Calculated properties

Calculations on Co2Ga2Hf (I4/mmm, #139) (+2% uniaxial deformation along [001]) with PBEsol yield an electronic DOS in a window of about ±0.2 eV centered on the Fermi energy of 0.615 states/eV per atom, a strain energy Es of 2.426 meV atom⁻¹ and a uniaxial stress (+ tensile, − compressive) of 2.527 GPa.
Calculations on CuO2Sc (R-3m, #166) (in the unit cell of CuInO2) with PBE yield an average nearest-neighbor distance of 1.966 Å and an avg. NN distance at the Sc site (6 neighbors) of 2.197 Å.